Calculated properties

crystal; space group; method; result
rhombohedral Bi3 O14 Ru4 Y1; R-3m; DFT-r2SCAN; "Ru 4d orbital occupancy per atom 5.9; occupied Ru 4d band centre relative to EF -3.54 eV; O 2p orbital occupancy per atom 4.9; occupied O 2p band centre relative to EF -4.63 eV"
rhombohedral Ag1 Au4 Ba1 In2; R-3m; DFT-r2SCAN; "In 5s orbital occupancy per atom 1.5; occupied In 5s band centre relative to EF -5.54 eV; In 5p orbital occupancy per atom 2.4; occupied In 5p band centre relative to EF -3.30 eV"
NbW4Cr; P4/mmm; DFT-r2SCAN; "Nb 4d orbital occupancy per atom 4.3; occupied Nb 4d band centre relative to EF -2.54 eV; W 5d orbital occupancy per atom 4.9; occupied W 5d band centre relative to EF -2.83 eV; Cr 3d orbital occupancy per atom 5.2; occupied Cr 3d band centre relative to EF -2.19 eV"
cubic Cu3 F12 Pb1 Rb4; Im-3m; r2SCAN+U; "Rb 4p orbital occupancy per atom 6.0; centroid of the occupied Rb 4p PDOS (E_VBM = 0) -9.02 eV; Pb 6s orbital occupancy per atom 1.8; centroid of the occupied Pb 6s PDOS (E_VBM = 0) -5.51 eV; Pb 6p orbital occupancy per atom 0.7; centroid of the occupied Pb 6p PDOS (E_VBM = 0) -5.55 eV"
cubic Ge1 Ni1 V6; Pm-3; DFT-r2SCAN; "Ge 4p orbital occupancy per atom 3.2; occupied Ge 4p band centre relative to EF -3.94 eV"
monoclinic As4 Ba3 O19 U2; C2/c; DFT-r2SCAN; "As 4s orbital occupancy per atom 0.5; centroid of the occupied As 4s PDOS (E_VBM = 0) -7.82 eV; As 4p orbital occupancy per atom 1.2; centroid of the occupied As 4p PDOS (E_VBM = 0) -4.24 eV; O 2p orbital occupancy per atom 4.8; centroid of the occupied O 2p PDOS (E_VBM = 0) -2.00 eV"
monoclinic Ce1 Cl7 Li3; Cm; r2SCAN+rVV10; "Ce 5d orbital occupancy per atom 1.9; Ce 4f orbital occupancy per atom 0.9; centroid of the occupied Ce 4f PDOS (E_VBM = 0) -0.95 eV; Cl 3p orbital occupancy per atom 5.5; centroid of the occupied Cl 3p PDOS (E_VBM = 0) -1.37 eV"
trigonal ordered Ba0.5Sr0.5AgBi; P-3m1; r2SCAN+rVV10; "Bi 6p orbital occupancy per atom 4.6; occupied Bi 6p band centre relative to EF -2.41 eV"